First-principles data

Q: What does hybrid DFT (HSE06) give for oxygen vacancy near the a-Al2O3/a-In3GaZn2O8 interface (5.2 Å into the amorphous Al2O3 from interface 1, total charge +1, reaction: H in the O vacancy → the vacancy + H on a nearby anion) (remark: one path at one site in one model; may include a change elsewhere in the stack; not checked against measurements)?
A: The forward barrier is 3.50 eV, the reverse barrier is 1.44 eV and the reaction energy (final less initial state) is 2.05 eV.

Q: What does hybrid DFT (HSE06) give for a regular Si-O bond near the interface of HfO2/SiO2 on Si0.75Ge0.25(001) strained to Si (0.5 Å into the amorphous SiO2 from interface 1, the upper (001) face of Si0.75Ge0.25 against SiO2, total charge 0, reaction: Si-O + NH3 → Si-NH2 + H-O) (remark: one path at one site in one model; may include a change elsewhere in the stack; not checked against measurements)?
A: The forward barrier is 3.09 eV.

Q: What does HISS give for an O vacancy near the interface of orthorhombic Hf0.5Zr0.5O2(100) on amorphous SiO2 (0.7 Å into the orthorhombic Hf0.5Zr0.5O2 from interface 1, total charge +2, reaction: H in the O vacancy + H on a nearby anion → the vacancy + H2) (remark: one path at one site in one model; not checked against measurements)?
A: The forward barrier is 1.26 eV, the reverse barrier is 0.30 eV and the reaction energy (final less initial state) is 0.96 eV.

Q: What does RPBE give for the •Ga≡N3 defect near the interface of Si3N4 on polar-face GaN (0.6 Å into the GaN from interface 1, the Ga face, (0001), of GaN against Si3N4, total charge 0, reaction: Ga-H + H′2 → Ga-H′ + HH′) (remark: one path at one site in one model; not checked against measurements)?
A: The forward barrier is 1.16 eV, the reverse barrier is 1.16 eV and the reaction energy (final less initial state) is 0.00 eV.

Q: What does LC-ωPBE give for a Si dangling bond (Si₂O back-bonds) near the interface of SiO2 with Si0.75Ge0.25(001) strained to the Si lattice (0.7 Å into the Si0.75Ge0.25 from interface 2, total charge 0, reaction: Si• + HF → Si-F + H) (remark: one path at one site in one model; the released atom ends up bonded, not free; not checked against measurements)?
A: The forward barrier is 1.20 eV, the reverse barrier is 1.89 eV and the reaction energy (final less initial state) is -0.69 eV.

Q: What does DFT (r2SCAN) give for near-interface oxygen vacancy in a-SiO2/a-InGaZnO4, structural model 2 (0.5 Å into the amorphous InGaZnO4 from interface 2, total charge +1, reaction: H in the O vacancy → the vacancy + H on a nearby anion) (remark: one path at one site in one model; may include a change elsewhere in the stack; not checked against measurements)?
A: The forward barrier is 1.06 eV, the reverse barrier is 0.37 eV and the reaction energy (final less initial state) is 0.69 eV.

Task: estimate the DFT (r2SCAN) result for a regular O atom near the interface of amorphous Al2O3 on β-Ga2O3(-201) (5.4 Å into the amorphous Al2O3 from interface 2, total charge +1, reaction: O-H → H on another O, sought towards the channel's middle) (remark: one path at one site in one model; the reactants have a lower arrangement; not checked against measurements).
Answer: forward barrier 0.51 eV

Task: estimate the hybrid DFT (HSE06) result for oxygen vacancy near the a-Al2O3/a-InGa3Zn2O8 interface (1.7 Å into the amorphous InGa3Zn2O8 from interface 2, total charge +2, reaction: H in the O vacancy + H on a nearby anion → the vacancy + H2) (remark: one path at one site in one model; an end point may not be fully relaxed; may include a change elsewhere in the stack; the reactants have a lower arrangement; not checked against measurements).
Answer: forward barrier 0.10 eV and reaction energy (final less initial state) -0.70 eV

Q: What does RPBE give for a regular Si-O bond near the interface of nitrided SiO2 on 4H-SiC(11-20) (0.7 Å into the amorphous SiO2 from interface 1, total charge 0, reaction: Si-O + H2O → Si-OH + H-O) (remark: one path at one site in one model; may include a change elsewhere in the stack; not checked against measurements)?
A: The forward barrier is 1.01 eV, the reverse barrier is 0.28 eV and the reaction energy (final less initial state) is 0.73 eV.

Task: estimate the LC-ωPBE result for a Si dangling bond (backed by three Si) near the interface of HfO2 on Si(001) (0.6 Å into the Si from interface 1, the upper (001) face of Si against HfO2, total charge 0, reaction: Si• + H2O → Si-OH + H) (remark: one path at one site in one model; the released atom ends up bonded, not free; an end point may not be fully relaxed; more than one step, with one saddle converged; not checked against measurements).
Answer: forward barrier 1.55 eV and reverse barrier 1.12 eV

Task: estimate the r²SCAN+rVV10 result for near-interface regular Zn–O bond, a-HfO2 on a-In3GaZn2O8 (0.9 Å into the amorphous HfO2 from interface 1, total charge 0, reaction: Zn-O + H2 → Zn-H + H-O) (remark: one path at one site in one model; the bonds that change differ from those named; not checked against measurements).
Answer: forward barrier 1.05 eV, reverse barrier 0.84 eV and reaction energy (final less initial state) 0.21 eV

Q: What does DFT (r2SCAN) give for a Si dangling bond (backed by three Si, a centre of the Pb family) near the interface of model 2 of the SiO2/Si(001) interface (1.2 Å into the Si from interface 2, total charge 0, reaction: Si-H + HF → Si-F + H2) (remark: one path at one site in one model; not checked against measurements)?
A: The forward barrier is 1.57 eV.

Task: estimate the HISS result for a Ge DB backed by three O atoms near the Ge(001)/GeO2 interface (3.7 Å into the amorphous GeO2 from interface 2, total charge 0, reaction: Ge-H + H′2 → Ge-H′ + HH′) (remark: one path at one site in one model; not checked against measurements).
Answer: forward barrier 3.42 eV

Task: estimate the RPBE result for oxygen vacancy near the a-HfO2/a-InGaZn4O7 interface (0.2 Å into the amorphous HfO2 from interface 1, total charge 0, reaction: the O vacancy + H2 → 2 H on its cations) (remark: one path at one site in one model; more than one step, with one saddle converged; not checked against measurements).
Answer: forward barrier 0.27 eV and reverse barrier 1.50 eV

Task: estimate the r²SCAN+rVV10 result for dangling bond on a silicon atom with two nitrogen and one oxygen nearest neighbors, in the vicinity of the Si4O5N2/Si(001) interface (1.9 Å into the amorphous Si4O5N2 from interface 1, total charge 0, reaction: Si• + HF → Si-F + H) (remark: one path at one site in one model; the bonds that change differ from those named; the released atom ends up bonded, not free; may include a change elsewhere in the stack; not checked against measurements).
Answer: forward barrier 0.98 eV

Q: What does DFT (r2SCAN) give for a regular Ga-O bond near the interface of amorphous SiO2 on β-Ga2O3(010) (1.5 Å into the β-Ga2O3 from interface 1, total charge 0, reaction: Ga-O + H2 → Ga-H + H-O) (remark: one path at one site in one model; not checked against measurements)?
A: The forward barrier is 1.28 eV, the reverse barrier is 0.72 eV and the reaction energy (final less initial state) is 0.56 eV.

Q: What does RPBE give for a regular Zn-O bond near the interface of amorphous HfO2 on amorphous InGaZnO4 (0.4 Å into the amorphous HfO2 from interface 1, total charge 0, reaction: Zn-O + H2 → Zn-H + H-O) (remark: one path at one site in one model; the reactants have a lower arrangement; not checked against measurements)?
A: The forward barrier is 0.64 eV.

Q: What does HISS give for a Si dangling bond (backed by two Si and one O) near the interface of HfO2/SiO2 on Si(001) (0.6 Å into the Si from interface 1, the upper (001) face of Si against SiO2, total charge +1, reaction: Si-H + H on an anion → bare Si + H2) (remark: one path at one site in one model; the same calculation in HSE06 missed its lab check)?
A: The forward barrier is 0.35 eV, the reverse barrier is 0.19 eV and the reaction energy (final less initial state) is 0.16 eV.

Task: estimate the HISS result for a regular In-O bond near the amorphous Al2O3/bixbyite In2O3(001) interface (0.3 Å into the amorphous Al2O3 from interface 1, total charge 0, reaction: In-O + H2 → In-H + H-O) (remark: one path at one site in one model; the bonds that change differ from those named; not checked against measurements).
Answer: forward barrier 0.31 eV

Task: estimate the DFT (r2SCAN) result for a Ga dangling bond (backed by two As and one O) near the interface of Al2O3 on cation-terminated In0.5Ga0.5As(001) (0.5 Å into the In0.5Ga0.5As from interface 1, the upper cation-terminated (001) face of In0.5Ga0.5As against Al2O3, total charge +1, reaction: Ga-H + H in a bond of the channel → bare Ga + H2) (remark: one path at one site in one model; the bonds that change differ from those named; the reactants have a lower arrangement; not checked against measurements).
Answer: forward barrier 0.75 eV

Task: estimate the DFT (r2SCAN) result for a dangling bond on an N atom bonded to two Si, near the Si3N4–Si(001) interface (1.6 Å into the amorphous Si3N4 from interface 1, total charge 0, reaction: N-H + H′2 → N-H′ + HH′) (remark: one path at one site in one model; more than one step, with one saddle converged; not checked against measurements).
Answer: forward barrier 2.22 eV and reverse barrier 2.22 eV

Q: What does r²SCAN+rVV10 give for an As DB (neighbors: 2 Ga, 1 Al) near the Al2O3/GaAs(001) interface (As-terminated GaAs) (1.0 Å into the GaAs from interface 2, the lower As-terminated (001) face of GaAs against Al2O3, total charge 0, reaction: As• + H2 → As-H + H) (remark: one path at one site in one model; the released atom ends up bonded, not free; not checked against measurements)?
A: The forward barrier is 0.48 eV.

Task: estimate the hybrid DFT (HSE06) result for oxygen vacancy (V_O) in the vicinity of the Al2O3/Si(001) interface (0.2 Å into the amorphous Al2O3 from interface 1, the upper (001) face of Si against Al2O3, total charge +1, reaction: H in the O vacancy → the vacancy + H on a nearby anion) (remark: one path at one site in one model; more than one step, with one saddle converged; not checked against measurements).
Answer: forward barrier 1.91 eV and reverse barrier 1.92 eV

Q: What does RPBE give for a C dangling bond (backed by three C) near the interface of SiO2 on diamond(111) (0.7 Å into the diamond from interface 1, total charge 0, reaction: C• + H2 → C-H + H) (remark: one path at one site in one model; not checked against measurements)?
A: The forward barrier is 0.65 eV, the reverse barrier is 0.43 eV and the reaction energy (final less initial state) is 0.22 eV.

Q: What does r²SCAN+rVV10 give for an O dangling bond (backed by two Hf) near the interface of amorphous HfO2 on monolayer WSe2 (1.5 Å into the amorphous HfO2 from interface 1, total charge 0, reaction: O-H + H′2 → O-H′ + HH′) (remark: one path at one site in one model; not checked against measurements)?
A: The forward barrier is 3.71 eV, the reverse barrier is 3.64 eV and the reaction energy (final less initial state) is 0.08 eV.

Task: estimate the r²SCAN+rVV10 result for Si dangling bond back-bonded to two Si and one O near the interface of the Hf0.5Zr0.5O2/SiO2/Si(001) stack (0.6 Å into the Si from interface 1, the upper (001) face of Si against SiO2, total charge 0, reaction: Si• + H2 → Si-H + H) (remark: one path at one site in one model; the released atom ends up bonded, not free; the same calculation in HSE06 missed its lab check).
Answer: forward barrier 0.83 eV, reverse barrier 0.68 eV and reaction energy (final less initial state) 0.15 eV

Q: What does DFT (r2SCAN) give for oxygen vacancy near the a-HfO2/a-Al2O3 interface (1.9 Å into the amorphous HfO2 from interface 1, total charge +2, reaction: H in the O vacancy + H on a nearby anion → the vacancy + H2) (remark: one path at one site in one model; the reactants have a lower arrangement; not checked against measurements)?
A: The forward barrier is 0.60 eV and the reaction energy (final less initial state) is -1.81 eV.

Q: What does LC-ωPBE give for the •Si≡N3 defect near the interface of Si3N4 on polar-face Al0.25Ga0.75N (1.0 Å into the amorphous Si3N4 from interface 2, the N face, (000-1), of Al0.25Ga0.75N against Si3N4, total charge 0, reaction: Si• + H2O → Si-OH + H) (remark: one path at one site in one model; the released atom ends up bonded, not free; not checked against measurements)?
A: The forward barrier is 1.30 eV, the reverse barrier is 0.88 eV and the reaction energy (final less initial state) is 0.42 eV.